DFT results

* gas-phase ligand-exchange reaction YCl3 + SiH2I2 → YCl2I + SiH2ClI: ωB97X-D3(BJ) reaction entropy at 298 K and 1 bar 12.7 J/(mol K), zero-point contribution to the reaction enthalpy 1.2 kJ/mol
* gas-phase ligand-exchange reaction TiH3Br + BH3 → TiH4 + BH2Br: ωB97X-D3(BJ) reaction entropy at 298 K and 1 bar -1.7 J/(mol K), zero-point contribution to the reaction enthalpy -4.0 kJ/mol